DFT results

We ran r2SCAN+D3(BJ) on orthorhombic Ga$_2$Pd$_5$Sr (Immm, No. 71) ((100) plane strained biaxially by +1.2%) and found that its density of states within about 0.2 eV of the Fermi energy is 0.293 states/eV per atom.
When tetragonal TaCrSr$_2$O$_6$ (P4/mbm, No. 127) is calculated with HSE (remark: not the ground state), the net magnetic moment μ is 0.30 μB/atom.